Calculated properties

ZrIrAs in P31m, trigonal, neutral As vacancy defect (next to 3 Ir and 6 Zr), cell size N_atoms = 27 by r²SCAN -> density of states within about 0.4 eV of the Fermi level 0.537 states/eV per atom
NbNi2Al5 in I4/mmm, (100) surface, 9.8 Å film by GGA-PBEsol (remark: doubtful) -> density of states within about 0.2 eV of the Fermi level 0.365 states/eV per atom